DFT results

Task: estimate the HSE06 result for a Co interstitial in orthorhombic antimony trisulfide (remark: a lower state may be missing; a further charge may be stable; this method missed its lab check).
Answer: highest stable defect charge state 2 e